a shorted capacitor of tetragonal (P4mm) PbTiO3 (001) between Pt(001) electrodes, 17 cation planes thick, ending in TiO2, fcc Pt strained to fit the film, abrupt single-domain model, with Al in place of all the outermost cations at its top interface, polarized toward the top interface, reached by spontaneous reversal from the opposite polarity, at the interface that the polarization points toward by r2SCAN+rVV10 (remark: not checked against measurements; the film reconstructed here) -> interfacial separation (outermost film cations to first electrode plane) 2.19 Å, buckling Δz of the first electrode plane 0.00 Å, Bader charge per unit area of the electrode half nearer the interface -0.43 e/nm², average net Bader charge of the outermost O in the film -1.40 e, Δz_max of the film's O beyond its outermost cations -0.05 Å
short-circuited W(111)/wurtzite Al0.86B0.14N(0001)/W(111) capacitor, 8 cation planes thick, ordered alloy with zigzag chains of the rarer cation, bcc W strained to fit the film, abrupt single-domain model, at the interface that the polarization points toward by r2SCAN+rVV10 (remark: not checked against measurements; the film reconstructed here) -> interfacial separation (outermost film cations to first electrode plane) 2.03 Å, buckling Δz of the first electrode plane 0.23 Å, Bader charge per unit area of the electrode half nearer the interface -3.80 e/nm², average net Bader charge of the outermost N in the film -2.34 e, Δz_max of the film's N beyond its outermost cations -0.06 Å
short-circuited Ru/wz-Al0.67Sc0.33N/Ru heterostructure with all layers (0001)-oriented, 8 cation planes thick, ordered alloy with zigzag chains of the rarer cation, hcp Ru strained to fit the film, abrupt single-domain model, with 1 N added for each outermost cation at its top interface, polarized toward the top interface, at the interface that the polarization points away from by r2SCAN+rVV10 (remark: not checked against measurements) -> interfacial separation (outermost film cations to first electrode plane) 2.56 Å, buckling Δz of the first electrode plane 0.21 Å, Bader charge per unit area of the electrode half nearer the interface 2.03 e/nm², average net Bader charge of the outermost N in the film -1.92 e, Δz_max of the film's N beyond its outermost cations 0.83 Å
zero-bias junction of w-Zn0.67Mg0.33O(0001) with Al-terminated NiAl(001) on both sides, 8 cation planes thick, ordered alloy with zigzag chains of the rarer cation, CsCl-type NiAl strained to fit the film, single domain, at the interface that the polarization points away from by r2SCAN+rVV10 (remark: not checked against measurements; an interface reacted) -> interfacial separation (outermost film cations to first electrode plane) 2.42 Å, buckling Δz of the first electrode plane 0.05 Å, Bader charge per unit area of the electrode half nearer the interface 7.07 e/nm², average net Bader charge of the outermost O in the film -1.54 e, Δz_max of the film's O beyond its outermost cations 0.66 Å
a shorted capacitor of polar (Pca21) Hf0.5Zr0.5O2 (001) between Ti-ended TiN(111) electrodes, 8 cation planes thick, ordered alloy, rock-salt TiN strained to fit the film, abrupt single-domain model, polarization counted from cubic fluorite, with Ru in place of the metal of the electrode's first plane at its top interface, polarized toward the top interface, at the interface that the polarization points away from by r2SCAN+rVV10 (remark: not checked against measurements) -> interfacial separation (outermost film cations to first electrode plane) 2.82 Å, buckling Δz of the first electrode plane 0.20 Å, Bader charge per unit area of the electrode half nearer the interface 5.69 e/nm², average net Bader charge of the outermost O in the film -1.40 e, Δz_max of the film's O beyond its outermost cations 1.73 Å
a shorted capacitor of tetragonal (P4mm) BaTiO3 (001) on SrO-ended SrRuO3(001) and under Pt(001), 17 cation planes thick, ending in TiO2, cubic perovskite SrRuO3 and fcc Pt strained to fit the film, abrupt single-domain model, polarized away from the top interface, at the interface that the polarization points away from by r2SCAN+rVV10 (remark: not checked against measurements) -> interfacial separation (outermost film cations to first electrode plane) 2.16 Å, buckling Δz of the first electrode plane 0.00 Å, Bader charge per unit area of the electrode half nearer the interface 0.39 e/nm², average net Bader charge of the outermost O in the film -1.14 e, Δz_max of the film's O beyond its outermost cations 0.05 Å
short-circuited Pt(001)/PbZr0.5Ti0.5O3(001)/Pt(001) capacitor with a tetragonal P4mm film, 16 cation planes thick, ending in (Zr,Ti)O2 below and PbO above, ordered alloy, fcc Pt strained to fit the film, abrupt single-domain model, polarized toward the top interface, at the interface that the polarization points toward by r2SCAN+rVV10 (remark: not checked against measurements) -> interfacial separation (outermost film cations to first electrode plane) 2.65 Å, buckling Δz of the first electrode plane 0.01 Å, Bader charge per unit area of the electrode half nearer the interface -1.92 e/nm², average net Bader charge of the outermost O in the film -1.20 e, Δz_max of the film's O beyond its outermost cations -0.46 Å
(111)-oriented polar orthorhombic HfO2 (space group Pca2_1) between short-circuited (0001)-oriented ruthenium electrodes, 6 cation planes thick, hcp Ru strained to fit the film, abrupt single-domain model, polarization counted from cubic fluorite, with 1/2 F added for each outermost cation at its top interface, polarized toward the top interface, at the interface that the polarization points toward by r2SCAN+rVV10 (remark: not checked against measurements) -> interfacial separation (outermost film cations to first electrode plane) 3.22 Å, buckling Δz of the first electrode plane 0.19 Å, Bader charge per unit area of the electrode half nearer the interface 1.56 e/nm², average net Bader charge of the outermost F in the film -0.75 e, average net Bader charge of the outermost O in the film -1.28 e, Δz_max of the film's F beyond its outermost cations 1.29 Å